Compound	Space group	Functional	Result
monoclinic BaSrH3I	C2/m	HISS+SOC	calculated smallest direct gap 3.495 eV
orthorhombic Ga2AlP2As	Imm2	PET-OMAD-S (machine-learned potential)	elastic Debye temperature 386.7 K